First-principles data

| compound | space group | theory | elastic constant (C11) [GPa] | elastic constant (C12) [GPa] | elastic constant (C13) [GPa] | elastic constant (C22) [GPa] | elastic constant (C23) [GPa] | elastic constant (C33) [GPa] |
|---|---|---|---|---|---|---|---|---|
| Sr3CaRh | C2/m | r²SCAN | 39.4 | 12.2 | 11.3 | 38.2 | 11.6 | 37.7 |